Calculated properties

Q: What does hybrid DFT (HSE06) give for hexagonal ZrS2 (zirconium disulphide) in P6_3mc?
A: The mean electron effective mass is 0.73 electron masses.